We ran DFT-r2SCAN on Sc2Rh5InB2 [P4/mbm] and found that its dNN(Rh–B) is 2.18 Å, its dNN(Sc–B) is 2.70 Å and its dNN(Rh–In) is 2.71 Å.
We ran DFT-r2SCAN on rhombohedral Mg2Pt3Al2 [R-3m, no. 166] and found that its magnitude of CQ(Al) is 8.70 MHz and its highest ν_NQR(Al) is 2.61 MHz.
We ran r²SCAN+rVV10 on cubic K2CuInCl6 [Fm-3m, no. 225] and found that its energy offset between the first and second valence bands is 0.00 eV.
We ran DFT-HSE06 on monoclinic Zr3Ni2Ge4 [C2/m, no. 12] and found that its theoretical band gap is 0.00 eV.